{"compound": "VTaCSi", "space_group": "P-3m1", "system": "neutral Ta-site vacancy, 32-atom host supercell, chemical potentials taken from the elemental phases", "method": "r2SCAN+SOC", "defect formation energy [eV]": 2.77}
{"compound": "Ce4Rh12Si", "space_group": "Im-3m", "system": "neutral Rh vacancy (9-fold site), 34-atom cell", "method": "DFT-r2SCAN", "average DOS within approximately ±0.4 eV of the Fermi level [states/eV per atom]": 0.909}
{"compound": "LaRuSi2", "space_group": "P21/m", "system": "Au substituting for Ru, 1 in 8", "method": "MS0", "remark": "doubtful: it includes the strain energy of another functional's geometry", "ΔE_sub [eV]": 0.58}
{"compound": "K4Ta3NbO12", "space_group": "Im-3m", "method": "DFT-r2SCAN", "lattice constant a [Å]": 7.984}
{"compound": "SrMgAg (001) surface", "space_group": "Pnma", "system": "8.8 Å thick film", "method": "DFT-HSE06", "remark": "doubtful", "average DOS within approximately ±0.2 eV of the Fermi level [states/eV per atom]": 0.421}
{"compound": "Mg3HfZr2Ni3", "space_group": "Amm2", "method": "r2SCAN+rVV10", "atomic volume [Å3/atom]": 16.9}
{"compound": "V5Pd", "space_group": "C2/m", "system": "substitutional Pt impurity at the Pd site, 1-in-4 replacement", "method": "HSEsol", "average DOS within approximately ±0.4 eV of the Fermi level [states/eV per atom]": 0.622}
{"compound": "MoReS3Te", "space_group": "Pm", "system": "sheet, 5 layers", "method": "HISS", "computed energy band gap [eV]": 0.00}
{"compound": "Mn2ZnGa", "space_group": "P4/mmm", "method": "BEEF-vdW", "average DOS within approximately ±0.4 eV of the Fermi level [states/eV per atom]": 0.602, "spin polarisation in the vicinity of the Fermi level [%]": -38.70, "highest spin magnetic moment among all atomic sites [μ_B]": 2.830}
{"compound": "AlNbO4", "space_group": "C2/c", "system": "neutral H interstitial, 24-atom cell, from the pure elements", "method": "DFT-HSE06", "remark": "doubtful: it includes the strain energy of another functional's geometry", "defect formation energy [eV]": 0.72}
{"compound": "Nb8Pt (100) surface", "space_group": "I4/mmm", "system": "9.7 Å thick film", "method": "DFT-r2SCAN", "surface energy [J/m^2]": 2.97}
{"compound": "Ga3NPSb (11-20) surface", "space_group": "P3m1", "system": "7.5 Å thick film", "method": "DFT (LDA)", "E_vac − E_CBM [eV]": 4.60}